trigonal BaScAu<sub>2</sub>Sb<sub>2</sub> [P-3m1] by r²SCAN+rVV10 → average interband ε₂ between 800 and 2500 nm 15